| formula | space group | system | measured | functional | result |
|---|---|---|---|---|---|
| Sr4Au3Bi | I4/mmm | - | - | r2SCAN+rVV10 | mean density of states in a window of roughly ±0.4 eV centred on E_F 0.457 states/eV per atom |
| Nb8CN4 | P4/mmm | P substituting for N, 12.5% P | - | r2SCAN | mean density of states in a window of roughly ±0.4 eV centred on E_F 0.529 states/eV per atom |
| CoRuP2 | P2_1/m | neutral P_{Ru} defect, 32-atom cell | - | HSE06 | mean density of states in a window of roughly ±0.4 eV centred on E_F 0.313 states/eV per atom |
| isoferroplatinum (FePt3) | - | - | ordered moment = 3.3 μB (Cu3Au type, for Fe, 0 K, saturation moment); FePt3 (chemically disordered, Fm-3m): magnetic anisotropy constant = 0.006 MJ/m³ (film, uniaxial Ku, disordered by ion irradiation) | LDA | mean density of states in a window of roughly ±0.4 eV centred on E_F 1.131 states/eV per atom; spin polarization P close to the Fermi level -39.05 %; largest local spin magnetic moment μ_spin 3.104 μB; magnetocrystalline anisotropy energy (positive for an easy axis) 0.000 meV per atom; MCA energy density (+ easy axis, − easy plane) 0.000 MJ/m³; atomic orbital magnetic moment (most magnetic element) 0.078 μB |